Simulation summary

PBE gives WMoS4 (P-6m2) an electron band mass of 0.55 m_0.